DFT results

## Cu5AlP (space group P4/mmm), neutral copper-site vacancy (VCu) (12-fold site), pure-element reservoirs, 28-atom supercell
DFT-LDA results
remark: doubtful: it includes the strain energy of another functional's geometry
formation energy: 0.9 eV

## Ba4In2O (space group P21/m), neutral interstitial nitrogen (N_i), pure-element reservoirs, 28-atom supercell
r2SCAN meta-GGA results
formation energy: -0.9 eV

## CaNiCu4 (space group P-6m2), neutral calcium self-interstitial (Ca_i), pure-element reservoirs, 36-atom supercell
DFT-LDA results
remark: doubtful: it includes the strain energy of another functional's geometry
formation energy: 1.9 eV

## Co6BGe2 (space group P-62m), neutral cobalt-on-germanium antisite (CoGe), pure-element reservoirs, 27-atom supercell
HSE06 hybrid DFT results
remark: doubtful: it includes the strain energy of another functional's geometry
formation energy: -0.8 eV

## LiSr2CuO4 (space group P4/mmm), neutral copper-on-lithium antisite (CuLi), pure-element reservoirs, 32-atom supercell
r2SCAN meta-GGA results
formation energy: 1.9 eV

## Sr2ZnGa4Ge3 (space group P-4m2), neutral zinc self-interstitial (Zn_i), pure-element reservoirs, 40-atom supercell
SOGGA results
remark: doubtful: it includes the strain energy of another functional's geometry
formation energy: 1.6 eV

## Y2TiPd9 (space group P4/mmm), neutral Y interstitial, 24-atom cell, from the pure elements
DFT (PBEsol) results
remark: doubtful: the cell's symmetry or starting geometry may have kept it from a lower structure
formation energy: 6.0 eV

## NbNi2Te2Se (space group P-1), neutral nickel-on-selenium antisite (NiSe), pure-element reservoirs, 36-atom supercell
BEEF-vdW results
remark: doubtful: it includes the strain energy of another functional's geometry
formation energy: 2.6 eV

## Ti2Nb3CN4 (space group P-6m2), neutral N vacancy (next to 3 Nb and 3 Ti), 40-atom cell, from the pure elements
HSE06 hybrid DFT results
remark: doubtful: it includes the strain energy of another functional's geometry
formation energy: 3.3 eV

## Mo3IrPtAl3 (space group R3), neutral iridium-on-aluminum antisite (IrAl), pure-element reservoirs, 32-atom supercell
PET-MAD-S 1.6 (machine-learned potential) results
formation energy: 0.4 eV

## FrIBrCl (space group R3m), neutral interstitial fluorine (F_i), pure-element reservoirs, 32-atom supercell
r2SCAN+D4 results
formation energy: -0.8 eV

## MgLa2Zn3Al4 (space group P-4m2), neutral zinc self-interstitial (Zn_i), pure-element reservoirs, 30-atom supercell
HSE06 hybrid DFT results
remark: doubtful: it includes the strain energy of another functional's geometry
formation energy: 1.7 eV

## Hf4Zr2C3N3 (space group Pmm2), neutral hafnium-site vacancy (VHf) (site 3 of 4), pure-element reservoirs, 24-atom supercell
HSE06 hybrid DFT results
remark: doubtful: it includes the strain energy of another functional's geometry
formation energy: 6.6 eV

## Ca3AuAl3Ge2 (space group P31m), neutral aluminum-on-calcium antisite (AlCa), pure-element reservoirs, 27-atom supercell
DFT-LDA results
remark: doubtful: it includes the strain energy of another functional's geometry
formation energy: 2.4 eV

## SnSi15 (space group Cm), neutral tin-on-silicon antisite (SnSi) (site 4 of 15), Sn-rich case, periodic cell with 48 atoms
r2SCAN meta-GGA results
formation energy: 0.6 eV

## BaZn2Al (space group R3m), neutral aluminum-on-zinc antisite (AlZn) (site 1 of 2), pure-element reservoirs, 32-atom supercell
DFT (PBEsol) results
formation energy: 0.0 eV

## RuPt4 (space group I4/m), neutral platinum-site vacancy (VPt), Pt-rich case, periodic cell with 30 atoms
r2SCAN meta-GGA results
formation energy: 1.0 eV

## Ta2NbMoCo12 (space group C2), neutral cobalt-site vacancy (VCo) (site 3 of 6), pure-element reservoirs, 32-atom supercell
HSE06 hybrid DFT results
remark: doubtful: it includes the strain energy of another functional's geometry
formation energy: 1.3 eV

## Hf2Pt9Ga (space group P4/mmm), neutral platinum-site vacancy (VPt) (site 1 of 4), pure-element reservoirs, 24-atom supercell
rev-vdW-DF2 results
remark: doubtful: it includes the strain energy of another functional's geometry
formation energy: 1.5 eV

## TiRhCu2 (space group P4/mmm), neutral Cu vacancy, 32-atom cell, from the pure elements
WC results
remark: doubtful: it includes the strain energy of another functional's geometry
formation energy: 1.3 eV

## Nb5In (space group P4/mmm), neutral niobium-site vacancy (VNb) (next to 14 Nb), In-rich case, periodic cell with 24 atoms
MACE-MPA-0 (machine-learned potential) results
formation energy: 3.3 eV

## Pt5Ag3 (space group Cm), neutral Pt vacancy (site 3 of 3), 32-atom cell, Pt-rich
DFT (PBEsol) results
formation energy: 1.6 eV

## Zr2Nb2C3 (space group R-3m), neutral zirconium-site vacancy (VZr), pure-element reservoirs, 28-atom supercell
HSE06 hybrid DFT results
remark: doubtful: it includes the strain energy of another functional's geometry
formation energy: 3.9 eV

## Ba3Au (space group Cmcm), neutral gold-site vacancy (VAu), Au-rich case, periodic cell with 24 atoms
HSE06 hybrid DFT results
remark: doubtful: it includes the strain energy of another functional's geometry
formation energy: 1.5 eV